First-principles data

| Crystal | Space group | System | experiment | Theory | Calculated minimum direct band gap [eV] |
|---|---|---|---|---|---|
| SrBaOSe | P4/mmm | 6 GPa | - | PBEsol | 1.497 |
| Ga4SeS3 | P3m1 | - | - | PBE0@PBE | 2.954 |
| ordered HfS1.5Se0.5 | P3m1 | 2 GPa | - | HSEsol | 2.089 |
| akimotoite (MgSiO3) | R-3 | - | MgSiO3 (enstatite, Pbca): band gap = 8.8 eV (300 K, normal-incidence specular reflectance) | HSE06 | 8.139 |
| GaTe | - | 2D sheet, in-plane ε_xx = ε_yy = +1.6% | - | PBE | 1.385 |
| chalcopyrite AlAgS2 | I-42d | keeping the AgGaS2 lattice | unstrained AlAgS2 (chalcopyrite, I-42d): band gap = 3.13 eV | PBE | 1.927 |
| Ge2Sb2Se5 | Cm | - | - | HSEsol | 0.377 |
| B1 LiCl | - | - | band gap = 9.3 eV (NaCl structure) | GW (G₀W₀@PBE) | 9.014 |